Simulation summary

According to optB88-vdW//rev-vdW-DF2, the reaction Mo(CH2CHCH2)Cp(CO)2(g) + 8 HCOOH(g) → Mo(s) + 18 CO(g) + 13 H2(g) (remark: this method missed its lab check, putting depositions too far uphill) has an E_elec(products) − E_elec(reactants) of 19.91 eV, a Gibbs free energy of reaction at 200 °C and 1 bar partial pressure of each gas of 1.79 eV, a Gibbs free energy of reaction at 300 °C and 1 bar partial pressure of each gas of -1.26 eV and a Gibbs free energy of reaction at 400 °C and 1 bar partial pressure of each gas of -4.32 eV. At the optB88-vdW//rev-vdW-DF2 level, the reaction Ru(tmm)(CO)3(g) + H2(g) → Ru(s) + 2 C2H4(g) + 3 CO(g) (tmm: trimethylenemethane) (remark: this method missed its lab check, putting depositions too far uphill) shows an E_elec(products) − E_elec(reactants) of 2.59 eV, a Gibbs free energy of reaction at 200 °C and 1 bar partial pressure of each gas of 0.21 eV, a Gibbs free energy of reaction at 300 °C and 1 bar partial pressure of each gas of -0.27 eV and a Gibbs free energy of reaction at 400 °C and 1 bar partial pressure of each gas of -0.74 eV. According to r2SCAN+rVV10//rev-vdW-DF2, the reaction 1/2 [IrCl3]2(g) + 3/4 N2H4(g) → Ir(s) + 3/4 N2(g) + 3 HCl(g) (remark: this method missed its lab check, putting depositions too far uphill) has an E_elec(products) − E_elec(reactants) of -2.06 eV, a Gibbs free energy of reaction at 200 °C and 1 bar partial pressure of each gas of -4.00 eV, a Gibbs free energy of reaction at 300 °C and 1 bar partial pressure of each gas of -4.33 eV and a Gibbs free energy of reaction at 400 °C and 1 bar partial pressure of each gas of -4.66 eV. According to r2SCAN+rVV10//rev-vdW-DF2, the reaction 27/2 Mo3Si(s) + Mo((CH3)3CN)2(N(CH3)2)2(g) → 7/2 Mo5Si3(s) + Si3N4(s) + 12 Mo2C(s) + 15 H2(g) (remark: this method missed its lab check, putting depositions too far uphill) has an E_elec(products) − E_elec(reactants) of -1.85 eV, a Gibbs free energy of reaction at 200 °C and 1 bar partial pressure of each gas of -12.81 eV, a Gibbs free energy of reaction at 300 °C and 1 bar partial pressure of each gas of -14.37 eV and a Gibbs free energy of reaction at 400 °C and 1 bar partial pressure of each gas of -15.98 eV. According to RPBE//rev-vdW-DF2, the reaction Rh(cod)Cp(g) + 1/2 CH3OH(g) → Rh(s) + cod(g) + CpH(g) + 1/2 HCHO(g) (cod: 1,5-cyclooctadiene) (remark: this method missed its lab check, putting depositions too far uphill) has an E_elec(products) − E_elec(reactants) of 0.50 eV, a Gibbs free energy of reaction at 200 °C and 1 bar partial pressure of each gas of -0.48 eV, a Gibbs free energy of reaction at 300 °C and 1 bar partial pressure of each gas of -0.67 eV and a Gibbs free energy of reaction at 400 °C and 1 bar partial pressure of each gas of -0.85 eV. At the RPBE//rev-vdW-DF2 level, the reaction CH3CH(CH3)OH(g) → 1/2 C(s) + 1/2 CO2(g) + 2 CH4(g) (remark: not checked against measurements) shows an E_elec(products) − E_elec(reactants) of -0.94 eV, a Gibbs free energy of reaction at 200 °C and 1 bar partial pressure of each gas of -1.99 eV, a Gibbs free energy of reaction at 300 °C and 1 bar partial pressure of each gas of -2.18 eV and a Gibbs free energy of reaction at 400 °C and 1 bar partial pressure of each gas of -2.36 eV. According to RPBE//rev-vdW-DF2, the reaction TiBr4(g) + 7/3 Al(CH3)3(g) + 7/2 H2(g) → TiAl(s) + 4/3 AlBr3(g) + 7 CH4(g) (remark: this method missed its lab check, putting depositions too far uphill) has an E_elec(products) − E_elec(reactants) of -4.84 eV, a Gibbs free energy of reaction at 200 °C and 1 bar partial pressure of each gas of -4.52 eV, a Gibbs free energy of reaction at 300 °C and 1 bar partial pressure of each gas of -4.57 eV and a Gibbs free energy of reaction at 400 °C and 1 bar partial pressure of each gas of -4.60 eV. According to RPBE//rev-vdW-DF2, the reaction Ti(CH3CH(CH3)O)4(g) + 4 SiHCl3(g) → TiSi2(s) + 2 SiCl4(g) + 4 CH3C(CH3)O(g) + 2 H2(g) + 4 HCl(g) (remark: this method missed its lab check, putting depositions too far uphill) has an E_elec(products) − E_elec(reactants) of 7.45 eV, a Gibbs free energy of reaction at 200 °C and 1 bar partial pressure of each gas of 1.93 eV, a Gibbs free energy of reaction at 300 °C and 1 bar partial pressure of each gas of 0.93 eV and a Gibbs free energy of reaction at 400 °C and 1 bar partial pressure of each gas of -0.06 eV. At the rev-vdW-DF2 level, the reaction NiCp(NO)(g) + Si2H6(g) → NiSi2(s) + CpH(g) + 5/2 H2(g) + NO(g) (remark: this method missed its lab check, putting depositions too far uphill) shows an E_elec(products) − E_elec(reactants) of -0.52 eV, a Gibbs free energy of reaction at 200 °C and 1 bar partial pressure of each gas of -1.96 eV, a Gibbs free energy of reaction at 300 °C and 1 bar partial pressure of each gas of -2.24 eV and a Gibbs free energy of reaction at 400 °C and 1 bar partial pressure of each gas of -2.52 eV. According to rev-vdW-DF2, the reaction 3 RhCp(CO)2(g) + 4 SiH4(g) → Rh3Si4(s) + 3 CpH(g) + 6 CO(g) + 13/2 H2(g) (remark: this method missed its lab check, putting depositions too far uphill) has an E_elec(products) − E_elec(reactants) of -1.60 eV, a Gibbs free energy of reaction at 200 °C and 1 bar partial pressure of each gas of -6.93 eV, a Gibbs free energy of reaction at 300 °C and 1 bar partial pressure of each gas of -7.96 eV and a Gibbs free energy of reaction at 400 °C and 1 bar partial pressure of each gas of -9.00 eV. According to RPBE//rev-vdW-DF2, the reaction 5/13 Al3Ta(s) + AlH(CH3)2(g) → 7/13 Al4C3(s) + 5/13 TaC(s) + 7/2 H2(g) (remark: this method missed its lab check, putting depositions too far uphill) has an E_elec(products) − E_elec(reactants) of 0.49 eV, a Gibbs free energy of reaction at 200 °C and 1 bar partial pressure of each gas of -0.95 eV, a Gibbs free energy of reaction at 300 °C and 1 bar partial pressure of each gas of -1.15 eV and a Gibbs free energy of reaction at 400 °C and 1 bar partial pressure of each gas of -1.34 eV. According to RPBE//rev-vdW-DF2, the reaction W(CH3)6(g) + 2 SiH3CH3(g) → WSi2(s) + C2H6(g) + 6 CH4(g) (remark: this method missed its lab check, putting depositions too far uphill) has an E_elec(products) − E_elec(reactants) of -8.55 eV, a Gibbs free energy of reaction at 200 °C and 1 bar partial pressure of each gas of -10.26 eV, a Gibbs free energy of reaction at 300 °C and 1 bar partial pressure of each gas of -10.68 eV and a Gibbs free energy of reaction at 400 °C and 1 bar partial pressure of each gas of -11.09 eV. According to RPBE//rev-vdW-DF2, the reaction Co(EtCp)2(g) + 2 SiH2Cl2(g) → CoSi2(s) + 2 cyclo[C(CHCH3)CHCHCHCH](g) + H2(g) + 4 HCl(g) (remark: this method missed its lab check, putting depositions too far uphill) has an E_elec(products) − E_elec(reactants) of 3.10 eV, a Gibbs free energy of reaction at 200 °C and 1 bar partial pressure of each gas of 0.19 eV, a Gibbs free energy of reaction at 300 °C and 1 bar partial pressure of each gas of -0.34 eV and a Gibbs free energy of reaction at 400 °C and 1 bar partial pressure of each gas of -0.88 eV.